formula & space group & system & functional & remark & surface energy [J/m²] \\
\hline
Ru2Ir2CuAl3 & R-3m, No. 166 & (10-10) facet, film thickness 6.1 Å & r²SCAN & - & 2.7 \\
Mg2TaPt3 & P4/mmm, No. 123 & (1 0 1) facet, film thickness 11.1 Å & PBEsol & - & 2.0 \\
ordered Sc0.5In0.25Al0.25N & P4/mmm, No. 123 & (1 1 0) facet, film thickness 6.7 Å & r²SCAN+D3(BJ)-ATM & - & 1.2 \\
AuSn4Sb & C2/c, No. 15 & (1 1 0) facet, film thickness 11.4 Å & r²SCAN & doubtful: it includes the strain energy of another functional's geometry & 0.3 \\
PdAgSn4 & P4/mmm, No. 123 & (1 0 1) facet, film thickness 15.1 Å & r²SCAN+SOC & doubtful: it includes the strain energy of another functional's geometry & 0.5 \\
Al2PSb & R3m & (11-20) surface, 4.1 Å film & r²SCAN & - & 0.5 \\
Zr2NiAsP & P63/mmc, No. 194 & (11-20) facet, film thickness 7.6 Å & PBEsol & - & 2.0 \\
Pt5Al & C2/m, No. 12 & (1 1 0) facet, film thickness 10.9 Å & r²SCAN+SOC & doubtful: it includes the strain energy of another functional's geometry & 1.9 \\
CaYO4 & Cm, No. 8 & (0 1 0) facet, film thickness 5.6 Å & r²SCAN & - & 1.1 \\
Pt2B & P63/mmc, No. 194 & (10-11) facet, film thickness 4.9 Å & PET-OMat-S (machine-learned potential) & - & 0.9 \\
TiAu2Zn2 & Cmcm, No. 63 & (1 1 0) facet, film thickness 8.2 Å & HSE06 & doubtful: it includes the strain energy of another functional's geometry & 1.5 \\
Ta6W5Ru & Immm, No. 71 & (0 0 1) facet, film thickness 6.8 Å & HSE06 & doubtful: it includes the strain energy of another functional's geometry & 3.5 \\